DFT results

According to harmonic transition-state theory on r²SCAN+rVV10//rev-vdW-DF2, cleavage of a bond to H in BH2N(C(CH3)(NCH3))(CH3)* forming BHN(C(CH3)(NCH3))(CH3)* and H* on ruthenium (10-15) (remark: the same calculation in rev-vdW-DF2 missed its lab check on barriers; a lower, chelated state may have been missed) has a log10 of the rate constant of the forward reaction in s⁻¹ at 200 °C of 12.3, a log10 of the rate constant of the forward reaction in s⁻¹ at 300 °C of 12.5 and a log10 of the rate constant of the forward reaction in s⁻¹ at 400 °C of 12.6.
According to harmonic transition-state theory on rev-vdW-DF2, the reaction acac* + HCOOH* → Hacac* + HCOO* on Rh(100) (Hacac: acetylacetone (enol), acac: acetylacetonate) (remark: this method missed its lab check on barriers; a lower minimum lies just before the saddle) has a log10 of the forward rate constant in s⁻¹ at 200 °C, per site at unit coverages of 13.0, a log10 of the forward rate constant in s⁻¹ at 300 °C, per site at unit coverages of 13.1 and a log10 of the forward rate constant in s⁻¹ at 400 °C, per site at unit coverages of 13.1.